GGA-PBEsol predicts that Σ3 (771)/(113)[11̄0] asymmetric tilt grain boundary in fcc Cu (remark: not checked against measurements) has a work of separation of the interface of 3.44 J m-2. r²SCAN+rVV10 gives a C atom (bonded to H, 2 C and Zr; one of 5 alike) of intact adsorbed ZrCp(NMe2)3 on clean Si(100)-p(2×2) with buckled dimers (coverage 0.85 per nm²) (remark: partly dissociated, with a bond stretched by over 18%) a C-H bond distance of 1.08 angstrom, a shortest C–C bond length of 1.41 angstrom, a longest C–C bond length of 1.42 angstrom, a C-Zr bond distance of 2.57 angstrom and a perpendicular height above the outermost heavy atom of the adsorbate-free substrate of 4.3 angstrom. HSE06-D3(BJ)//r²SCAN+rVV10 predicts that the reaction SiH2Cl* + H* → SiH2* + HCl(g) (elimination from an adsorbed fragment; the group's Cl leaves with the other site's H) at two bonded surface atoms (Ge-SiH2Cl and Ge-H) on otherwise H-covered Ge(110) (1.36 nm² cell) (remark: not checked against measurements; other bonds change too) has a reverse barrier height with respect to the products in their adsorbed state of 0.14 eV and a max(Ej − Ei) over all states i and later states j of the reaction path, including the desorbed state of 2.50 eV. rev-vdW-DF2//r²SCAN+rVV10 predicts that the etch step *IrBr + *Br → IrBr2(g) (the Ir is an adatom, and takes Br from the terrace) on Ir(111) with 1.0 Br/nm² on the terrace (1.02 nm² cell) (remark: not checked against measurements; the open-shell product is less sure; the saddle may be that of another motion) has a largest cumulative energy rise from any state to a later one on the reaction and desorption pathway of 4.91 eV. LAK on r²SCAN geometries predicts that an O atom (bonded to 2 In and 1 Ga at 1.87 to 2.16 Å) in amorphous indium gallium zinc oxide with an atomic ratio of In:Ga:Zn = 2:2:1 (defect-free, quenched sample 1) (remark: such values missed their lab check; a learned potential made the glass) has a ¹⁷O quadrupole coupling constant (C_Q) of 4.72 MHz. r²SCAN predicts that Ge on the Si site complexed with Mg on the Si site in α-quartz silica (P3₂21) (charge -2) (remark: such values missed their lab check) has an initial-state O 1s core-level shift ΔEB with respect to the perfect crystal for the atom at 0.9 Å from the defect centre of -3.36 eV, an initial-state ΔEB(O 1s), defective minus perfect crystal, for a single atom 2.4 Å from the defect centre (lower signed value of 2 site types there) of -3.92 eV, an initial-state O 1s core-level binding energy shift relative to the pristine crystal for an atom 2.4 Å from the defect center (higher value of 2 inequivalent site types at that distance) of -1.68 eV, an initial-state ΔEB(O 1s), defective minus perfect crystal, for a single atom 2.8 Å from the defect centre (lower signed value of 2 site types there) of -3.95 eV, an initial-state O 1s core-level binding energy shift relative to the pristine crystal for an atom 2.8 Å from the defect center (higher value of 2 inequivalent site types at that distance) of -1.64 eV and an initial-state ΔEB(O 1s), defective minus perfect crystal, for a single atom 3.1 Å from the defect centre (lower signed value of 2 site types there) of -3.91 eV. r²SCAN+rVV10 predicts that the ligand transfer O* + MoF6 → O-MoF5* + F*, which hands F to a top Zn atom (originally bonded to 3 O) on bare (101̄0) face of hexagonal wurtzite ZnO (1.34 nm² cell) (remark: the saddle may be that of another motion) has an interatomic F-Zn distance in the activated complex (bond made by the reaction) of 2.06 angstrom, an interatomic Mo-O distance in the activated complex (bond made by the reaction) of 1.79 angstrom, an interatomic Mo-F distance in the activated complex (bond cleaved by the reaction) of 3.11 angstrom and a lower bound on the magnitude of the transition-state imaginary frequency of 43 cm⁻¹. r²SCAN predicts that an O atom (bonded to 2 Ga and 1 Zn; 3.09 Å from the defect) at an O vacancy (charge +2; the missing O was bonded to 1 Ga and 2 Zn; nearest metals Zn at 2.5 Å, Zn at 2.5 Å, Ga at 2.9 Å, Ga at 3.1 Å and Ga at 3.4 Å) in amorphous GaZnO_x (Ga/Zn = 1/2) (remark: such values missed their lab check; a learned potential made the glass; includes a lasting rearrangement of the glass; the sign means little, as η is near 1) has a ¹⁷O quadrupole coupling constant (C_Q) of -4.37 MHz and an asymmetry parameter η of the electric field gradient tensor of 0.92.